Computed values

r²SCAN+rVV10 run on Bi3SbTe6 (space group R-3m), F on Te's site, an ordered alloy, on the 3a site with 6 Bi neighbours at a mean 3.26 Å finished: QTAIM charge of the F atom with the defect in the +1 charge state = -0.81 e, QTAIM charge of the F atom with the defect in the -1 charge state = -0.82 e